Calculated properties

HSE06 hybrid DFT predicts that FeCoNi2 (P4/mmm, no. 123) (biaxial ε∥ = -2%, (001) plane) has a magnetic moment per atom of 1.58 Bohr magnetons per atom.
r2SCAN meta-GGA gives CrRh2Sn (I4/mmm, no. 139) (ε = +2% along [110], all other strain components zero) a magnetic moment per atom of 0.00 Bohr magnetons per atom.